CCSD(T)//ωB97X-D3(BJ) gives the gas-phase dissociative ionization e⁻ + Se2 → Se⁺ + Se + 2 e⁻ (parent molecule: diselenium) (remark: not checked against measurements) a thermochemical threshold energy at 0 K of 12.79 eV.

r2SCAN predicts that an In atom (bonded to 6 O; 3.60 Å from the defect) at interstitial H (charge +1; as a hydroxyl; nearest metals In at 2.5 Å, In at 2.7 Å, In at 2.7 Å, Zn at 2.7 Å and Ga at 2.7 Å) in a-InGaZnO4 (cooling rate 3 K/ps) (remark: not checked against measurements; a learned potential made the glass; without the cell's charged background, about 0.2 eV higher per unit of positive charge; with the core hole its sign may differ) has an initial-state In 1s binding-energy shift (relative to its element's mean in the defect-free film) of -0.01 eV and an initial-state In 1s binding-energy shift (relative to the same atom without the defect) of 0.10 eV.

HSE06 on r2SCAN geometries predicts that an O atom (neighbours Ga at 1.81 Å (which has 3 O), Zn at 2.00 Å (5 O), Ga at 2.06 Å (5 O); 3.2 Å from the defect) at an O vacancy holding one H (charge 0; as H on metal; the missing O was bonded to 3 Ga; nearest metals Ga at 1.8 Å, Ga at 2.0 Å, Ga at 2.3 Å, In at 2.9 Å and Zn at 3.1 Å) in amorphous 1:4:1 indium-gallium-zinc oxide (remark: a learned potential made the glass; the structure isn't a minimum in HSE06; this form is never the stable one in HSE06) has a net s spin on the atom (in its PAW sphere) of 0.007 electrons and a net p spin on the atom (in its PAW sphere) of 0.091 electrons.

PBE0-D3(BJ)/SMD//B3LYP-D4 predicts that Zr–O bond scission in Zr(OH)3-OZr(OH)3, a molecular model of ZrO2, via acidic hydrolysis with H3O⁺ in water (3 more waters included explicitly, 1 mol dm⁻³ etchant, proceeds by hydrolysis) (remark: this method missed its lab check; includes the metal's uptake of water; the metal may hold too few waters; forms with a further bridge, which can be much lower, were left out) has a Gibbs energy of the reactant complex relative to the separated reactants (25 °C) of -61.1 kJ/mol, a Gibbs energy of the transition state relative to the separated reactants (Zr-O breaks, 25 °C) of -15.3 kJ/mol and a Gibbs energy of the product complex relative to the separated reactants (25 °C) of -50.4 kJ/mol.

r2SCAN-D4//rev-vdW-DF2 predicts that gaseous In2(C7H17N2O)2(Me)4 in the saturated vapor over solid In2(C7H17N2O)2(Me)4 (C7H17N2O has SMILES CN(C)CC([O-])CN(C)C) (molecular crystal, space group P-1, 1 formula unit per primitive cell, an ordered model of a disordered crystal) (remark: the same calculation in rev-vdW-DF2 missed its lab check on differences between like compounds; melting and decomposition are ignored; this method overstates metal-organics' vapor pressures, on average over tenfold; a very soft mode may overstate the entropy and pressure) has a mole fraction (at the temperature where the vapor pressure is 1 Torr) of 1.

scalar-relativistic MP2 gives a neutral Al atom interacting with a neutral Ta atom in vacuum (spin treatment: unrestricted, state: lowest found) (remark: unlike r2SCAN's) a net number of unpaired spins (1.6 Å apart) of 0.00 and a net number of unpaired spins (1.8 Å apart) of 0.00.

r2SCAN predicts that Pca2₁ HfO2 with 18.8% Sc on cation sites, compensated by vacancies on 4.69% of O sites (unstressed, one Hf26Sc6O61 special quasi-random structure, single-domain, long axis labelled 1, positive 3 along the polarization relative to the fluorite parent phase) (remark: not checked against measurements; the polar phase is strongly distorted; a more distorted form of the stress-free polar phase is lower; functionals disagree widely) has a piezoelectric constant d33 of 1.5 pm/V and a piezoelectric constant d33,f of a clamped film (along c) of 0.70 pm/V.

optB86b-vdW on r2SCAN geometries gives Al dissolved in ZrN in Fm-3m (chemical potentials bounded by the elemental phases or spontaneous vacancy formation, competing compounds not considered) (remark: the same calculation in r2SCAN missed its lab check) an equilibrium activation energy of diffusion by Zr vacancies, from its most stable site (Zr-rich) of 6.63 eV, an equilibrium activation energy of diffusion by N vacancies, from its most stable site (Zr-rich) of 4.83 eV, an equilibrium activation energy of diffusion by Zr vacancies, from its most stable site (N-rich) of 3.81 eV and an equilibrium activation energy of diffusion by N vacancies, from its most stable site (N-rich) of 13.29 eV.

ωB97M-V//ωB97X-D3(BJ) gives the gas-phase dissociative electron attachment e⁻ + MoCpCl → MoCl + Cp⁻ (remark: not checked against measurements) a thermochemical threshold energy at 0 K of 2.05 eV.

rev-vdW-DF2 gives the coincidence interface of tetragonal MoSi2(110) with two sheets of graphene (coincidence lattice of 4:13 surface meshes, azimuthal rotation 13.9°, graphene strained by 2.1% and 1.8%) (remark: the same calculation in r2SCAN missed its lab check; an idealized interface) a work of adhesion of 0.42 J/m².

rev-vdW-DF2 predicts that an ordered monolayer of the carboxylic acid C5H10O2 (R-COOH → RCOO* + H*, R = butyl, H* on a surface anion) on clean monoclinic WO3(001) (1.84 molecules/nm², 1 per cell) (remark: protons moved, so the layer isn't quite the equation's product) has a number of gauche bonds in the tails of 0 per cell, a mean number of bonds to the surface of 1 per molecule and a bond length from the molecule's O to the surface's W of 2.20 Å.

ωB97M-V//r2SCAN+rVV10 gives the reaction Mo(CO)6 → MoC6O6(NH2)* (in which the surface's Si-N bond parts, with what it took from the surface in brackets) at a full inhibitor layer of methanesulfonic acid (bound by MeSO3H + NH2* → CH3SO3* + NH3; 3.4 per nm²), less one molecule per cell, on a-Si3N4 surface bearing 4.3 NH2 groups and 4.3 NH groups per nm² (lateral cell area: 1.16 nm²) (remark: not checked against measurements; its edge-sharing tetrahedra may be unusually reactive; one patch of a glass that a learned potential made; the slab has a lower form) a transition-state energy (relative to the separated reactants) of 1.48 eV, an activation barrier (from the adsorbed state) of 2.23 eV, a shift of the transition-state energy by the inhibitor (inhibited less uninhibited surface, each at its best site) of 0.31 eV and a reaction energy (from the separated reactants to the adsorbed products) of 0.38 eV.

PBE0-D3(BJ)//ωB97X-D3(BJ) predicts that the I⁻ + AsH2⁺ ion-pair channel of gas-phase AsH2I under electron impact (remark: not checked against measurements) has a thermochemical threshold energy at 0 K of 8.63 eV.

r2SCAN+rVV10 gives SiBr4 adsorbed on the bare (111) facet of Rh (adsorbed as the whole molecule, 1.01 per square nanometre) (remark: this method missed its lab check; at best metastable, as a reacted form is lower in r2SCAN+rVV10) an adsorption energy (negative if bound) of -1.22 eV.

DD-RSH-CAM gives a substitutional Au impurity at the Ga site (AuGa) in CuAu-ordered GaAlAs2 in P-4m2 (ordered alloy) a distance from the Au atom to its nearest neighbour, As (charge -2) of 2.51 Å and a displacement of the Au atom from the lattice site (charge -2) of 0.05 Å.

rev-vdW-DF2//r2SCAN+rVV10 gives F* on GaN(10-10) (1 OH per top-layer Ga, 1 H per top-layer N) (adsorbate density 1.01 nm^-2) (remark: not checked against measurements; a bond of the surface opens) an adsorption energy (negative if bound) of -2.05 eV and an adsorption energy (against half a free F2 molecule) of -0.87 eV.

PBE0-D3(BJ)//ωB97X-D3(BJ) predicts that the gas-phase ion-pair process e⁻ + Ge(OH)2 → Ge(OH)⁺ + OH⁻ + e⁻ (remark: not checked against measurements) has a thermochemical threshold energy at 0 K of 9.74 eV.

LDA gives polar orthorhombic (Pca21) ZrO2 ((001) thin film under 0% epitaxial strain, equal biaxial, single-domain, Cartesian 1 along the longest lattice vector, 3 along +P with fluorite as the zero of polarization) (remark: not checked against measurements) a piezoelectric constant e33 of -1.78 C/m², a piezoelectric constant e31 of -1.21 C/m², a piezoelectric constant e32 of -1.72 C/m², a piezoelectric constant e15 of -0.19 C/m² and a piezoelectric constant e24 of 0.77 C/m².

transition-state theory with Eckart tunneling on CCSD(T)//ωB97X-D3(BJ) gives the homogeneous gas-phase protolytic reaction between Ga(CH3)3 and HCOOH producing Ga(HCOO)(CH3)2 and CH4 (remark: the same calculation in ωB97M-V missed its lab check on rates; overstated, as the saddle lies below the reactants; its basis overbinds saddles with such heavy atoms, so the barrier is probably too low) a log10 of the rate constant in cm³ molecule⁻¹ s⁻¹ (100 °C, high-pressure limit) of -11.9, a log10 of the rate constant in cm³ molecule⁻¹ s⁻¹ (200 °C, high-pressure limit) of -12.4, a log10 of the rate constant in cm³ molecule⁻¹ s⁻¹ (300 °C, high-pressure limit) of -12.7 and a log10 of the rate constant in cm³ molecule⁻¹ s⁻¹ (400 °C, high-pressure limit) of -12.9.

rev-vdW-DF2 predicts that SiH2Cl2 adsorbed on the Co/Si-terminated CoSi(100) surface (remark: some starts fell apart, so it may be short-lived) has a zero-point energy change on adsorption of -0.01 eV, a net Bader charge on the adsorbate of -0.24 e, a work function change on adsorption (one adsorbate per 1.17 nm²) of 0.33 eV and a highest harmonic wavenumber of the adsorbate of 2144 cm-1.

PW6B95-D3(BJ)//ωB97X-D3(BJ) gives the gas-phase ligand exchange MoBr4 + Al(CH3)2Cl → MoBr3Cl + Al(CH3)2Br (remark: not checked against measurements) a reaction enthalpy at 298 K of 9.5 kJ/mol.

PBEsol gives the (433) twin boundary in MoSi2 with the C11b structure (remark: not checked against measurements) a grain boundary energy of 1.787 J/m².

ωB97M-V//ωB97X-D3(BJ) gives the Ta(OH)2 + O⁻ channel of DEA to gaseous TaO(OH)2 (remark: not checked against measurements; a ground state's spin is unsure) a thermochemical threshold energy at 0 K of 6.17 eV.

PBE0-D3(BJ) predicts that the gas-phase reaction CoBr2 + H2 → CoHBr + HBr (remark: not checked against measurements; the saddle lies below the separated products; oxidative addition wasn't searched) has an activation enthalpy at 298 K (one step, from separated reactants) of 133.2 kJ/mol and an activation entropy at 298 K and 1 bar (one step, from separated reactants) of -78 J/(mol K).